DFT results

intermetallic LuZr<sub>3</sub> (P4/mmm, tetragonal) by r²SCAN+SOC => density of states within about 0.2 eV of the Fermi level 1.363 states/eV per atom, mean Fermi velocity 2.643 10⁵ m/s
C15 SrPd<sub>2</sub> by DFT-LDA => density of states within about 0.2 eV of the Fermi level 0.455 states/eV per atom
intermetallic ScZrRh<sub>2</sub> (Fm-3m, cubic) by DFT-LDA => density of states within about 0.2 eV of the Fermi level 0.755 states/eV per atom, mean Fermi velocity 4.300 10⁵ m/s
magnesium mercury sulfide Mg<sub>2</sub>Hg<sub>3</sub>S<sub>5</sub> (R-3m, rhombohedral) by rev-vdW-DF2 => density of states within about 0.2 eV of the Fermi level 0.331 states/eV per atom
intermetallic Ir<sub>2</sub>CuAl (Fm-3m, cubic) by WC => density of states within about 0.2 eV of the Fermi level 0.961 states/eV per atom, mean Fermi velocity 3.809 10⁵ m/s
Heusler ScCu2In (Fm-3m), +1% biaxial strain in the (001) plane by WC => density of states within about 0.2 eV of the Fermi level 0.380 states/eV per atom, mean Fermi velocity 5.884 10⁵ m/s
intermetallic HfCoZn (Cmcm, orthorhombic), ε = +1.5% along [100], all other strain components zero by HSE => density of states within about 0.2 eV of the Fermi level 0.359 states/eV per atom, energy relative to the unstrained cell 2.557 meV/atom, uniaxial stress, positive in tension 3.447 GPa
NiAs-type CrTe by GGA-PBEsol => density of states within about 0.2 eV of the Fermi level 0.730 states/eV per atom, spin polarisation near the Fermi level 43.07 %, largest spin moment on one atom 3.295 μB; vs observed: ordered moment = 2.45 μB (NiAs type, for Cr)
intermetallic RuPt (Pmma, orthorhombic) by optB88-vdW => density of states within about 0.2 eV of the Fermi level 1.664 states/eV per atom, mean Fermi velocity 2.897 10⁵ m/s
rock-salt InP (Fm-3m) by r²SCAN => density of states within about 0.2 eV of the Fermi level 0.504 states/eV per atom, mean Fermi velocity 7.079 10⁵ m/s
ZrHfNi2Ge4 (P4mm) by HSE (remark: doubtful: the cells may be in different spin or electronic states, so their differences needn't come from the stated change) => density of states within about 0.2 eV of the Fermi level 0.399 states/eV per atom
Sr2YScNi4Zn2 (C222) by AM05 => density of states within about 0.2 eV of the Fermi level 0.640 states/eV per atom
ZrSe (P-6m2), on the lattice of ZrTe by r²SCAN+SOC => density of states within about 0.2 eV of the Fermi level 0.119 states/eV per atom
PdAu3Zn4 (P4/mmm) by DFT-LDA => density of states within about 0.2 eV of the Fermi level 0.270 states/eV per atom
chromium nitride Cr<sub>3</sub>N<sub>2</sub> (R-3m, rhombohedral) by DFT-LDA => density of states within about 0.2 eV of the Fermi level 1.101 states/eV per atom, spin polarisation near the Fermi level 17.71 %, largest spin moment on one atom 1.995 μB
Nb<sub>2</sub>CSi (Pmm2, orthorhombic), lattice fixed to that of W<sub>2</sub>CSi by r²SCAN => density of states within about 0.2 eV of the Fermi level 0.630 states/eV per atom, mean Fermi velocity 3.148 10⁵ m/s, Drude plasma energy (mean over directions) 4.232 eV, resistivity times mean free path, ρλ (mean over directions) 11.88 10⁻¹⁶ Ω m²
scandium oxide Sc<sub>6</sub>O (P-31m, trigonal) by AM05 => density of states within about 0.2 eV of the Fermi level 1.478 states/eV per atom
intermetallic W<sub>2</sub>RuPt (I4/mmm, tetragonal) by DFT-LDA => density of states within about 0.2 eV of the Fermi level 0.450 states/eV per atom, mean Fermi velocity 7.021 10⁵ m/s
intermetallic BaEu<sub>4</sub>Ca (P4/mmm, tetragonal) by GGA-PBEsol => density of states within about 0.2 eV of the Fermi level 1.718 states/eV per atom, spin polarisation near the Fermi level 43.70 %, largest spin moment on one atom 7.331 μB
D022 NbPd3 (I4/mmm), -1.5% biaxial strain in the (110) plane, other dimensions held by GGA-PBEsol => density of states within about 0.2 eV of the Fermi level 0.453 states/eV per atom, mean Fermi velocity 4.677 10⁵ m/s, energy relative to the unstrained cell 11.73 meV/atom, mean in-plane stress, positive in tension -8.741 GPa
B2 PdAl (Pm-3m, cubic), biaxial ε<sub>∥</sub> = +1.2%, (001) plane by HSE => density of states within about 0.2 eV of the Fermi level 0.260 states/eV per atom, mean Fermi velocity 12.71 10⁵ m/s
Cu<sub>2</sub>GeTe<sub>3</sub> (Imm2, orthorhombic) by DFT-LDA => density of states within about 0.2 eV of the Fermi level 0.173 states/eV per atom
V2Ru3Zn (P4/mmm) by HSE12 (remark: doubtful: the k-mesh, or the interpolation on it, may be too coarse) => density of states within about 0.2 eV of the Fermi level 0.304 states/eV per atom
Hf<sub>2</sub>ZrS<sub>3</sub>Te<sub>3</sub> (P3m1, trigonal) by vdW-DF3-opt2 => density of states within about 0.2 eV of the Fermi level 0.282 states/eV per atom
YRhP (P-62m) by HSE => density of states within about 0.2 eV of the Fermi level 0.491 states/eV per atom
yttrium copper nickel phosphide YCuNiP<sub>2</sub> (I-4m2, tetragonal) by optB88-vdW => density of states within about 0.2 eV of the Fermi level 0.494 states/eV per atom
YZrAs (P4/nmm) by r²SCAN-L => density of states within about 0.2 eV of the Fermi level 0.860 states/eV per atom
intermetallic BaAuSn (P-6m2, hexagonal) by MVS => density of states within about 0.2 eV of the Fermi level 0.618 states/eV per atom, mean Fermi velocity 4.926 10⁵ m/s
calcium platinum nickel germanide Ca<sub>2</sub>PtNiGe<sub>2</sub> (P-4m2, tetragonal) by GGA-PBEsol => density of states within about 0.2 eV of the Fermi level 0.719 states/eV per atom, shear modulus (Hill average) 29.63 GPa, Young's modulus (Hill average) 77.46 GPa, elastic constant C11 116.8 GPa, elastic constant C12 24.52 GPa, elastic constant C13 56.82 GPa
InGaAl2N3Sb (Pm, monoclinic), on the lattice of InGaAl2N3As by WC => density of states within about 0.2 eV of the Fermi level 0.202 states/eV per atom
intermetallic IrPd (P-6m2, hexagonal) by revTPSS => density of states within about 0.2 eV of the Fermi level 1.748 states/eV per atom, mean Fermi velocity 2.904 10⁵ m/s
intermetallic YAg<sub>2</sub>Al (P6<sub>3</sub>/mmc, hexagonal), lattice fixed to that of YPd<sub>2</sub>Al by vdW-DF => density of states within about 0.2 eV of the Fermi level 0.622 states/eV per atom